According to HSE06-D3(BJ)//r2SCAN+rVV10, bis(cyclopentadienyl)dimethylhafnium adsorbed on OH-terminated amorphous Al2O3 (7.2 OH nm⁻²) (1.11 nm² of surface per supercell) (remark: not checked against measurements; includes a surface proton's move; one patch of a glass that a learned potential made; the slab has a lower form) has a molecular adsorption energy (negative if bound) of -1.11 eV. According to r2SCAN+rVV10//rev-vdW-DF2, the transfer of SiCl2 from adsorbed cyclo[CH(SiCl2)CHCHCHCH] to the Ni-terminated (100) face of δ-Ni2Si (axis order b < a < c) to leave adsorbed Cp (remark: not checked against measurements) has a reaction energy (each species adsorbed separately) of 0.26 eV. According to ωB97M-V/SMD//B3LYP-D4, the second transition state in the aqueous cleavage of the Ge-O bond of Ge(OH)F2-OGe(OH)3 (a cluster model of GeO2) by F⁻ (3 further explicit waters, etchant at 1 mol/L, associative path; at this point: Ge-O forms) has a Ge-O Wiberg bond order (bond to the leaving group) of 0.67, an intrinsic atomic orbital charge on the central Ge of 1.83 e, an intrinsic atomic orbital charge on the leaving O of -0.92 e and a Ge-O Wiberg bond order (forming bond) of 0.07. According to B2GP-PLYP-D3(BJ)//ωB97X-D3(BJ), the gas-phase dissociative ionization e⁻ + AgCp → Ag⁺ + Cp + 2 e⁻ (remark: not checked against measurements) has a thermochemical threshold energy at 0 K of 9.17 eV.